Calculated properties

Crystal & Case & Functional & Ionization potential [eV] \\
\hline
BiSb3Se2Te4 & sheet, +0.8% uniaxial strain in its plane, at right angles to a shortest lattice vector & PBE & 5.0 \\
PtSe2 & two-dimensional (2D) nanosheet, +1.5% biaxial strain in its plane & PBEsol+SOC & 5.6 \\